Simulation summary

Task: estimate the GGA-PBEsol result for the (100) surface of YbMgGe (Pnma) (14.4 Å film).
Answer: density of states within about 0.2 eV of the Fermi level 3.036 states/eV per atom

Task: estimate the HSE06 hybrid DFT result for the (10-10) surface of Sc4Rh2AuCu (R-3m) (4.0 Å film).
Answer: density of states within about 0.2 eV of the Fermi level 0.588 states/eV per atom